Q: What does isotropic Eliashberg theory in r²SCAN give for Ti3Co3BeB2 [P-62m, no. 189] (spin-orbit: if heavy)?
A: The r2SCAN superconducting transition temperature from isotropic Eliashberg theory including any spin-orbit correction is 0.0 K.

Task: estimate the isotropic Eliashberg theory in r²SCAN result for MgAl3 [Pm-3m] (spin-orbit: if heavy).
Answer: r2SCAN superconducting transition temperature from isotropic Eliashberg theory including any spin-orbit correction 0.4 K

Q: What does isotropic Eliashberg theory in r²SCAN give for ScBe2C2 [P-3m1, no. 164] (spin-orbit: if heavy)?
A: The r2SCAN superconducting transition temperature from isotropic Eliashberg theory including any spin-orbit correction is 3.5 K.

Q: What does isotropic Eliashberg theory in r²SCAN give for CoNiSiP [Pmc2_1, no. 26] (spin-orbit: if heavy)?
A: The r2SCAN superconducting transition temperature from isotropic Eliashberg theory including any spin-orbit correction is 0.0 K.

Q: What does isotropic Eliashberg theory in r²SCAN give for CuNb2BSe2 [P3m1, no. 156] (spin-orbit: if heavy)?
A: The r2SCAN superconducting transition temperature from isotropic Eliashberg theory including any spin-orbit correction is 0.0 K.

Q: What does isotropic Eliashberg theory in r²SCAN give for Ti [R-3m, no. 166] (spin-orbit: if heavy)?
A: The r2SCAN superconducting transition temperature from isotropic Eliashberg theory including any spin-orbit correction is 9.0 K.

Task: estimate the isotropic Eliashberg theory in r²SCAN result for Ti4NbN4 [Cm, no. 8].
Answer: r2SCAN superconducting transition temperature from isotropic Eliashberg theory including any spin-orbit correction 3.8 K

Q: What does isotropic Eliashberg theory in r²SCAN give for Sc3C4 [Cmcm] (spin-orbit: if heavy)?
A: The r2SCAN superconducting transition temperature from isotropic Eliashberg theory including any spin-orbit correction is 0.0 K.

Q: What does Eliashberg theory (on r²SCAN's linear response, with PBEsol's spin-orbit correction) give for WB2 [R-3m] (spin-orbit: if heavy)?
A: The r2SCAN superconducting transition temperature from isotropic Eliashberg theory including any spin-orbit correction is 2.4 K, the anisotropic Migdal–Eliashberg critical temperature Tc (r²SCAN, SOC-corrected where applicable) is 2.9 K, the electron-phonon coupling parameter λel-ph is 0.52, the electron-phonon-coupling-weighted log-average phonon energy is 29.0 meV, the r2SCAN electronic specific heat coefficient γ, including any spin-orbit correction is 3.33 mJ/(mol K²) and the clean-limit London penetration depth (r2SCAN, with any spin-orbit correction) is 36 nm.

Q: What does isotropic Eliashberg theory in r²SCAN give for Zr2BS [R-3m] (spin-orbit: if heavy)?
A: The r2SCAN superconducting transition temperature from isotropic Eliashberg theory including any spin-orbit correction is 0.2 K.

Q: What does isotropic Eliashberg theory in r²SCAN give for ScB2C2 [P4/mbm, no. 127] (spin-orbit: if heavy)?
A: The r2SCAN superconducting transition temperature from isotropic Eliashberg theory including any spin-orbit correction is 1.2 K.

Task: estimate the isotropic Eliashberg theory in r²SCAN result for TiNb3V7Mo [P3m1, no. 156].
Answer: r2SCAN superconducting transition temperature from isotropic Eliashberg theory including any spin-orbit correction 0.6 K

Q: What does isotropic Eliashberg theory in r²SCAN give for LiMg6B2 [P-6m2, no. 187] (spin-orbit: if heavy)?
A: The r2SCAN superconducting transition temperature from isotropic Eliashberg theory including any spin-orbit correction is 0.1 K.

Task: estimate the isotropic Eliashberg theory in r²SCAN result for Nb5As4 [I4/m, no. 87].
Answer: r2SCAN superconducting transition temperature from isotropic Eliashberg theory including any spin-orbit correction 0.0 K

Q: What does Eliashberg theory (on r²SCAN's linear response, with PBEsol's spin-orbit correction) give for GeSiTe3 [P-31m, no. 162] (spin-orbit: if heavy)?
A: The r2SCAN superconducting transition temperature from isotropic Eliashberg theory including any spin-orbit correction is 2.0 K, the anisotropic Migdal–Eliashberg critical temperature Tc (r²SCAN, SOC-corrected where applicable) is 2.2 K, the r2SCAN electron-phonon coupling constant λ including any spin-orbit correction is 0.64, the ω_log (r2SCAN, with any SOC correction) is 9.3 meV, the r2SCAN electronic specific heat coefficient γ, including any spin-orbit correction is 12.32 mJ/(mol K²) and the clean-limit London penetration depth (r2SCAN, with any spin-orbit correction) is 109 nm.

Task: estimate the isotropic Eliashberg theory in r²SCAN result for LiMg2Nb3B12 [P6/mmm, no. 191] (spin-orbit: if heavy).
Answer: r2SCAN superconducting transition temperature from isotropic Eliashberg theory including any spin-orbit correction 0.3 K